H interstitial near the amorphous HfO2/amorphous Al2O3 interface (depth of 5.8 Å in amorphous HfO2 from interface 1, 1 O neighbor(s) in charge state +1, 3 Hf neighbor(s) in charge state -1) was studied in HSE (remark: one site in one model; a metastable level; the H stays a proton, with its electrons on the stack's own atoms; its depth differs with its charge; this method missed its lab check), where its Fermi level above the amorphous HfO2 VBM at which charge states 0 and -1 have equal formation energy equals 3.44 eV, its trap depth below the conduction band of amorphous HfO2, 0/-1 transition equals 2.11 eV, its Fermi level above the amorphous Al2O3 VBM at which charge states 0 and -1 have equal formation energy equals 3.62 eV and its trap depth below the conduction band of amorphous Al2O3, 0/-1 transition equals 1.82 eV.
tungsten on the hafnium site near the interface of a-HfO2 on a-SiO2 (site in the amorphous HfO2 film, 0.3 Å off interface 2, CN = 7 (O)) was studied in r²SCAN (remark: one site in one model; one charge is only metastable; the glass itself may hold the carrier; includes a wider rearrangement of the stack; not converged with the cell's size; the same calculation in HSE06 missed its lab check), where its Fermi level above the amorphous HfO2 VBM at which charge states -3 and -4 have equal formation energy equals 4.69 eV.